Simulation summary

cubic AlCoHfIr (F-43m), v_Al^0 defect, simulation box of 32 atoms / PBEsol / electronic density of states near the Fermi level (within about 0.4 eV): 0.416 states/eV per atom / electron spin polarization in an energy window around EF: 37.59 % / cell spin magnetic moment: 4.992 Bohr magnetons / highest spin moment of any atom: 0.729 Bohr magnetons
monoclinic MgP2Pt7Sb2 (C2/m), Sn_Sb defect, substitution level 1/8 / HSE06 / electronic density of states near the Fermi level (within about 0.4 eV): 0.329 states/eV per atom
tetragonal HfN2OZr (I4mm) / HSE06 / E_mix (ref. Hf2N2O and Zr2N2O, both I4/mmm): 0.566 meV atom⁻¹
In3GaAl3P7 (R3m), Sn substituting for In (site 1 of 3), 1 in 9 / r²SCAN / calculated largest energy gap near the Fermi level: 1.362 eV / calculated energy separation between the highest filled and lowest empty states: 0.000 eV
tetragonal Br4Cl2Rb2Ti (I4/mmm) / PBEsol / V/N: 29.9 A^3/atom
tetragonal CoIrSi2Sr2 (P-4m2), Ar_i^0 defect, 24-atom supercell, referenced to the pure elements / PET-MAD-S 1.6 (machine-learned potential) / formation energy: 1.33 eV
monoclinic F8Zn2Zr (C2/m) / HSE06 / calculated Eg (direct): 7.374 eV
trigonal AsO6SbSr (P312), (11-20) surface, 5.1 Å slab / SCAN+rVV10 / electron affinity (EA): 3.35 eV
monoclinic BaCoO5Ru (C2/c), v_Ba^0 defect, 32-atom supercell, referenced to the pure elements / r²SCAN (remark: doubtful) / formation energy: 8.25 eV
cubic CrCu7 (Fm-3m), Mn_Cr defect, substitution level 1/4 / PBEsol / substitution energy E_sub: -0.48 eV
hexagonal C2PSnTi4 (P-6m2) / PBEsol / softest optical mode frequency at q = 0 (negative if unstable): 86.78 cm⁻¹
monoclinic Ge3Si5Sn4 (Pm), Mg_Sn defect (next to 2 Si and 2 Sn), substitution level 1/8 / HSE06 / calculated energy separation between the highest filled and lowest empty states: 0.000 eV
hexagonal tricopper silicide (P63/mmc), (0001) surface, 8.1 Å slab / r²SCAN+D4 / surface energy: 1.50 J/m2
cubic RuV3 (Fm-3m), (110) surface, 4.2 Å slab / HSE06 (remark: doubtful: it includes the strain energy of another functional's geometry) / surface energy: 2.99 J/m2
L12 Fe3Pt (Pm-3m), Ni_Pt defect, substitution level 1/8 / BEEF-vdW (remark: doubtful: it includes the strain energy of another functional's geometry) / substitution energy E_sub: 0.54 eV
LaAlGe2 (Cmcm), (001) surface, 4.7 Å film / r²SCAN / average nearest-neighbor distance: 2.686 angstrom / extent of the slab's atomic coordinates along the surface normal: 2.546 angstrom / shortest nearest-neighbor distance: 2.493 angstrom